Calculations on WH<sub>3</sub>Cl<sub>3</sub> + H<sub>2</sub> → WH<sub>4</sub>Cl<sub>2</sub> + HCl (gas-phase protonolysis) with ωB97X-D3(BJ) yield a new W–H bond length in the first product of 1.67 Å, a W–H Mayer bond order in the first product (new bond) of 0.90, a Hirshfeld atomic charge of tungsten in product 1 of 0.42 e, a length of the newly formed H–Cl bond in the second product of 1.28 Å and a Mayer bond order of the new H-Cl bond in the second product of 0.99.